Calculated properties

Within hybrid DFT (HSE06), rhombohedral LiTa(BO3)2 [R-3] is found to have a ΔE_f of -2.61 eV/atom.